formula, symmetry, system, method, remark, DOS within ~0.2 eV of E_F [states/eV per atom]
NiYLa2, P4mm, "(1 1 0)-oriented surface, 7.4 Å thin film", DFT-HSE06, -, 0.952
Ag4Au, -, "(10-11) slab, approximately 10 Å thick, {733} in cubic notation, with copper replacing the outermost silver", WC, -, 0.248
Ir2LaB2C, I4/mmm, "(1 0 0)-oriented surface, 3.8 Å thin film", DFT-PBEsol, doubtful, 0.655
La2CaTe3, P-3m1, "(10-10)-oriented surface, 3.9 Å thin film", DFT-r2SCAN, -, 1.113
GaPtSi, P4/nmm, -, mTASK, -, 0.307
CaAg4Zn2, I4/mmm, "(101) surface, 12.5 Å film", BLYP, -, 0.316
CuTaGe, Pnma, "(0 0 1)-oriented surface, 3.7 Å thin film", DFT-HSE06, -, 0.555
Ir8Mo, I4/mmm, -, DFT-HSE06, -, 0.581